First-principles data

According to DFT (r2SCAN), La₂Ir₃AuGe₄ (P4̄m2) has an absolute value of the nuclear quadrupole coupling constant of gold of 142 MHz and a frequency of the uppermost Au NQR line of 71.0 MHz.

According to DFT (r2SCAN), Sc2Au2Sn (P4/mbm) has an absolute value of the nuclear quadrupole coupling constant of gold of 173 MHz and a frequency of the uppermost Au NQR line of 86.6 MHz.

At the DFT (r2SCAN) level, SrAuGa2Al (Imm2) shows an absolute value of the nuclear quadrupole coupling constant of gold of 126 MHz and a frequency of the uppermost Au NQR line of 62.9 MHz.

According to r²SCAN+rVV10, RbAuBr2 (R-3m) has an absolute value of the nuclear quadrupole coupling constant of gold of 492 MHz and a frequency of the uppermost Au NQR line of 246 MHz.

According to DFT (r2SCAN), Zr₂NiIr (P2₁/m) has an absolute value of the nuclear quadrupole coupling constant of iridium of 485 MHz and a frequency of the uppermost Ir NQR line of 245 MHz.

According to DFT (r2SCAN), LaIrP (P2₁3) has an absolute value of the nuclear quadrupole coupling constant of iridium of 634 MHz and a frequency of the uppermost Ir NQR line of 317 MHz.

According to r²SCAN+rVV10, Ba2IrSbN (P4/mmm) has an absolute value of the nuclear quadrupole coupling constant of iridium of 1282 MHz and a frequency of the uppermost Ir NQR line of 641 MHz.

At the DFT (r2SCAN) level, Pt₃CuAu₂ (P3̄m1) shows an absolute value of the nuclear quadrupole coupling constant of gold of 8.14 MHz and a frequency of the uppermost Au NQR line of 4.07 MHz.

According to DFT (r2SCAN), Sr2Pd4AuSb3 (P-4m2) has an absolute value of the nuclear quadrupole coupling constant of gold of 174 MHz and a frequency of the uppermost Au NQR line of 86.9 MHz.

According to DFT (r2SCAN), NaOs₂F₁₁ (I4/mcm) has an absolute value of the nuclear quadrupole coupling constant of osmium of 562 MHz and a frequency of the uppermost Os NQR line of 281 MHz.

According to DFT (r2SCAN), MgOsF₆ (R3̄) has an absolute value of the nuclear quadrupole coupling constant of osmium of 944 MHz and a frequency of the uppermost Os NQR line of 473 MHz.

According to DFT (r2SCAN), SrCa₂Al₂ (C2/m) has an absolute value of the nuclear quadrupole coupling constant of calcium of 2.92 MHz, a frequency of the uppermost Ca NQR line of 0.598 MHz, a zz component of the Al electric-field-gradient tensor in its principal axis system of 1.74 ×10²¹ V/m², an electric field gradient asymmetry η at the aluminum nucleus of 0.13, an absolute value of the nuclear quadrupole coupling constant of aluminum of 6.18 MHz and a frequency of the uppermost Al NQR line of 1.85 MHz.

According to DFT (r2SCAN), LuAuGe (P6₃mc) has an absolute value of the nuclear quadrupole coupling constant of gold of 130 MHz and a frequency of the uppermost Au NQR line of 65.2 MHz.

At the r²SCAN+rVV10 level, C₁₆H₁₆HgN₂O₈S₂ (P1̄) shows an absolute value of the nuclear quadrupole coupling constant of mercury of 410 MHz and a frequency of the uppermost Hg NQR line of 216 MHz.

According to DFT (r2SCAN), Na₄CrIr₃S₈ (R3̄m) has an absolute value of the nuclear quadrupole coupling constant of iridium of 168 MHz and a frequency of the uppermost Ir NQR line of 95.6 MHz.

According to DFT (r2SCAN), Sc3AuGa5 (P-62m) has an absolute value of the nuclear quadrupole coupling constant of gold of 11.7 MHz and a frequency of the uppermost Au NQR line of 5.86 MHz.

At the r²SCAN+rVV10 level, Na₂HgIn₂Br₆ (C2/m) shows an absolute value of the nuclear quadrupole coupling constant of mercury of 37.5 MHz and a frequency of the uppermost Hg NQR line of 21.2 MHz.

At the DFT (r2SCAN) level, Bi₂PdIrO₈ (P2/m) shows an absolute value of the nuclear quadrupole coupling constant of iridium of 211 MHz and a frequency of the uppermost Ir NQR line of 108 MHz.

At the DFT (r2SCAN) level, ThAuSi (P-6m2) shows an absolute value of the nuclear quadrupole coupling constant of gold of 155 MHz, a frequency of the uppermost Au NQR line of 77.3 MHz and a zz component of the Si electric-field-gradient tensor in its principal axis system of -1.65 ×10²¹ V/m².

According to r²SCAN+U, Ba₄NiOs₂O₁₂ (R3̄m) has an absolute value of the nuclear quadrupole coupling constant of osmium of 117 MHz and a frequency of the uppermost Os NQR line of 58.6 MHz.

According to DFT (r2SCAN), La₂IrPt₃Si₄ (P4̄m2) has an absolute value of the nuclear quadrupole coupling constant of iridium of 344 MHz and a frequency of the uppermost Ir NQR line of 172 MHz.

At the DFT (r2SCAN) level, Sr₃Zn₂ (R3̄c) shows an absolute value of the nuclear quadrupole coupling constant of zinc of 10.2 MHz and a frequency of the uppermost Zn NQR line of 3.07 MHz.

At the DFT (r2SCAN) level, La₂Ir₂Ge₂C (C2/m) shows an absolute value of the nuclear quadrupole coupling constant of iridium of 110 MHz and a frequency of the uppermost Ir NQR line of 59.2 MHz.

According to DFT (r2SCAN), TiIrSi (Pnma) has an absolute value of the nuclear quadrupole coupling constant of iridium of 158 MHz and a frequency of the uppermost Ir NQR line of 82.1 MHz.